DFT results

formula & space group & method & result \\
\hline
Mg₃Al₂N₄ & P3̄m1 & HSE06 hybrid DFT & computed E_gap 2.9 eV \\
YInN₂ & R3̄m & r2SCAN meta-GGA & net magnetic moment μ 0.0 Bohr magnetons per atom \\
stannite Ag₂ZnSnS₄ & - & HSE06 hybrid DFT & HSE06 Fermi surface complexity factor for electrons 0.9; HSE06 electron effective mass along the lightest direction 0.18 m_e; largest principal electron effective mass (HSE06) 0.23 m_e; minimum vertical separation between the two lowest conduction bands near the CBM (HSE06) 2.07 eV; assured HSE06 conduction-band complexity factor 0.9; assured conduction-band density of states effective mass at the HSE06 level 0.19 m_e \\
Lu₅Zr₂TiN₈ & C2/m & r2SCAN meta-GGA & formation enthalpy -2.0 eV atom⁻¹ \\